First-principles data

Calculations on triclinic N in No. 2 (at 3 GPa) with rev-vdW-DF2 (remark: doubtful) yield a reciprocal of the direction-averaged inverse hole effective mass of 4.357 mₑ. With LDA+U, we obtain for H6VO3F3 in R3m a reciprocal of the direction-averaged inverse hole effective mass of 4.746 mₑ and a highest spin magnetic moment among all atomic sites of 1.850 μB.